Q: What does DFT-r2SCAN give for HfTaCN(11-20) (space group No. 166) (4.8 Å thick)?
A: The mean distance to the nearest neighbour is 2.169 Å, the distance between the film's outermost nuclei is 3.246 Å and the shortest distance between two atoms is 2.127 Å.

Q: What does HISS give for Sc3AlO6 (space group No. 12)?
A: The computed widest gap near the Fermi level is 5.852 eV and the computed gap between filled and empty levels is 5.852 eV.

Task: estimate the PBEsol+SOC result for TiVCoAl(110) (space group No. 216) (4.2 Å thick).
Answer: computed band gap 0.00 eV

Q: What does DFT-r2SCAN give for Ti2ZnO (space group No. 63)?
A: The density of states within about 0.2 eV of the Fermi level is 0.677 states/eV per atom.

Q: What does HISS give for ordered In0.5Ga0.5S0.5Se0.5(100) (space group No. 31) (3.9 Å thick)?
A: The computed smallest direct gap is 2.132 eV.

Q: What does DFT-PBEsol give for a neutral Se vacancy defect in CuMnSeTe (space group No. 8) (32 atoms/cell)?
A: The mean outward shift of the defect site's first shell of neighbours is -0.654 Å and the largest shift of a host atom is 0.812 Å.

Q: What does DFT-r2SCAN give for an Au-on-Pt substitution (next to 8 Ni and 4 Pt) in Pt3Ni5 (space group No. 65) (1 of 12 replaced)?
A: The density of states within about 0.4 eV of the Fermi level is 1.083 states/eV per atom, the spin polarisation near the Fermi level is -67.88 %, the net spin moment of the cell is 21.46 μB and the largest spin moment on one atom is 0.939 μB.

Q: What does DFT-PBEsol give for a neutral Te vacancy defect (site 1 of 2) in Sc4BiTe2Se (space group No. 10) (32-atom supercell, referenced to the pure elements)?
A: The defect formation energy is 3.41 eV.

Task: estimate the DFT-r2SCAN result for a Zr-on-Ta substitution in TaNb2MoC2 (space group No. 156) (1 of 4 replaced).
Answer: density of states within about 0.4 eV of the Fermi level 0.374 states/eV per atom

Task: estimate the DFT-PBEsol result for W substituting for Ta in TaNb2Rh3 (space group P4/mmm) (1 in 4).
Answer: substitution energy 0.61 eV

Q: What does DFT-r2SCAN give for a neutral Ti vacancy defect (5-fold site) in Ti5P3 (space group No. 193) (32 atoms/cell)?
A: The mean outward shift of the defect site's first shell of neighbours is -0.015 Å and the largest shift of a host atom is 0.089 Å.

Q: What does DFT-PBEsol give for Co5Pd (space group P4/mmm) (remark: without LO-TO splitting)?
A: The top optical phonon is 264 cm⁻¹.

Q: What does DFT-PBEsol give for a neutral F vacancy defect (site 1 of 2) in Sr6N2OF3 (space group No. 12) (36-atom supercell, referenced to the pure elements)?
A: The defect formation energy is 5.50 eV.

Task: estimate the DFT-PBEsol result for a neutral Sc vacancy defect (site 1 of 2) in Sc4SnC2Se (space group No. 187) (32-atom supercell, referenced to the pure elements).
Answer: defect formation energy 6.24 eV

Q: What does DFT-HSE06 give for a (0001) film of Co (about 15 Å thick)?
A: The computed band gap is 0.00 eV.

Q: What does vdW-DF2 give for neutral Ir on the Ni site in Hf5IrNi2 (space group No. 69) (32 atoms/cell)?
A: The density of states within about 0.4 eV of the Fermi level is 0.993 states/eV per atom.

Task: estimate the DFT-HSE06 result for Sc5IrNi4 (space group No. 123) (remark: doubtful: it includes the strain energy of another functional's geometry).
Answer: energy of formation -0.65 eV per atom

Task: estimate the optB88-vdW result for a neutral H interstitial defect in K2NaCoN6O12 (space group No. 202) (44-atom supercell, referenced to the pure elements) (remark: doubtful: it includes the strain energy of another functional's geometry).
Answer: defect formation energy 0.66 eV

Task: estimate the PBEsol+D3(BJ) result for ordered Rb2Al2.5In0.5 (space group No. 44) (remark: doubtful: it includes the strain energy of another functional's geometry).
Answer: energy of mixing from Rb2In3 and Rb2Al3 in the I4/mmm structure 11.82 meV/atom

Task: estimate the DFT-PBEsol result for a (111) film of NbW (ca. 7 Å thick, outermost niobium exchanged for vanadium).
Answer: density of states within about 0.2 eV of the Fermi level 1.347 states/eV per atom, spin polarisation near the Fermi level -14.11 % and largest spin moment on one atom 0.697 μB

Q: What does DFT-HSE06 give for AgHS(110) (space group No. 40) (10.8 Å thick)?
A: The computed smallest direct gap is 2.603 eV.

Q: What does mTASK give for a sheet of NbS2H (space group No. 160) (1L nanosheet)?
A: The electron affinity is 3.83 eV.

Q: What does vdW-DF-cx give for neutral Br on the I site in ordered MnClBr0.5I0.5 (space group No. 8) (24 atoms/cell)?
A: The net spin moment of the cell is 0.000 μB and the largest spin moment on one atom is 4.493 μB.

Q: What does PBEsol+DMFT give for La6AlCrO2 (space group Fm-3m)?
A: The computed band gap is 0.00 eV.